Computed values

Q: What does ωB97X-D3(BJ) give for gaseous RhCp(NCMe) (name: (acetonitrile)(cyclopentadienyl)rhodium)?
A: The Rh Hirshfeld charge is 0.29 e, the q_Hirshfeld(Cp) is -0.05 e and the q_Hirsh(MeCN) is -0.24 e.